Li$_4$Zn$_3$Ga [P-4m2] | DFT-r2SCAN | bulk modulus 49 GPa
ordered Ga$_{0.75}$Al$_{0.25}$N [Pmn2$_1$] | DFT-r2SCAN | bulk modulus 201 GPa
NdCrB$_4$ [Pbam] | DFT-r2SCAN | bulk modulus 192 GPa
Mn$_2$TiO$_4$ [Pnma] | r²SCAN+U | bulk modulus 112 GPa
Rb2Te2 [P-62m] | r²SCAN+rVV10 | bulk modulus 14 GPa
LiCuO [I4/mmm] | DFT-r2SCAN | bulk modulus 80 GPa
Ba$_3$ZnGa [Cmcm] | r²SCAN+rVV10 | bulk modulus 17 GPa
MnPd4 [Cmmm] | DFT-r2SCAN | bulk modulus 166 GPa
kesterite Cu2ZnSnSe4 [I-4] | r²SCAN+rVV10 | bulk modulus 68 GPa
ScSi [Pnma] | DFT-r2SCAN | bulk modulus 107 GPa
Ba$_3$In$_2$O$_5$F$_2$ [I4/mmm] | DFT-r2SCAN | bulk modulus 97 GPa
GeTeO$_5$ [P2$_1$] | DFT-r2SCAN | bulk modulus 87 GPa
Nb$_6$GaC$_4$ [Cmcm] | DFT-r2SCAN | bulk modulus 239 GPa
Li$_8$CoO$_6$ [P6$_3$cm] | r²SCAN+U | bulk modulus 80 GPa
CeCu4Ga4Al4 [I4/mmm] | DFT-r2SCAN | bulk modulus 105 GPa
BiMg2GaN4 [Pmn21] | DFT-r2SCAN | bulk modulus 131 GPa
BaPt2Sn2 [P21/m] | DFT-r2SCAN | bulk modulus 88 GPa
Ba$_2$LaMn$_2$O$_7$ [I4/mmm] | DFT-r2SCAN | bulk modulus 135 GPa
LaBiSe [P4/nmm] | DFT-r2SCAN | bulk modulus 62 GPa
PbO$_2$ [Pnma] | r²SCAN+rVV10 | bulk modulus 119 GPa; vs measured: bulk modulus = 225 GPa (PbCl2 type)
TmNiGe [Pnma] | DFT-r2SCAN | bulk modulus 122 GPa
Ca$_2$ZnSi [Amm2] | DFT-r2SCAN | bulk modulus 45 GPa
famatinite-type Cu$_3$AsSe$_4$ | DFT-r2SCAN | bulk modulus 69 GPa
In2S [R-3m] | r²SCAN+rVV10 | bulk modulus 42 GPa